DFT results

At the rev-vdW-DF2 level, the band of the Si-O stretch of OH bonded to Hf and Si (mixed with the torsion of OH bonded to Si; 2 modes per cell) at the reacting site before the step Hf-O-H* + SiCl4 → Hf-O-SiCl3* + HCl (earlier: HfCl4 binds at O-H and loses Cl as HCl, then H2O replaces the grafted group's Cl with OH, releasing HCl (three times)) on Q³ α-cristobalite SiO2(101) surface (4.9 SiOH nm⁻²) (1.6 nm² cell) (remark: not checked against measurements) shows an integrated IR absorption intensity per cell, polarised along the surface normal of 29 km/mol.
According to DD-PBE0 on HSE06 geometries, a pair made of tantalum on the hafnium site and lanthanum on the hafnium site (Ta_{Hf}–La_{Hf}) in HfO2 [No. 29] (charge +1, spin 1/2, about C1 symmetry, nucleus: Hf with 7 O at 2.02 to 2.24 Å, 2.09 Å from the atom with the most spin) (remark: a lower, rearranged state exists; the electron may be partly the host's own) has a spin density integrated over the atom's Voronoi cell of -0.012 electrons.